DFT results

1. Dy3InSe2 (P-3m1), (01-13) surface: r2SCAN+rVV10 surface energy σ 1.02 J m⁻²
2. TiSn4O10 (P-421m): HSE06 heat of formation -1.97 eV/atom
3. Cu4O(AsO4)2 (P-1), (010) surface: r²SCAN energy of hydrogen adsorption with the regularized-restored SCAN (r²SCAN) functional -0.37 eV
4. UPu6O12 (R-3): r²SCAN total magnetic moment per atom 1.58 μB per atom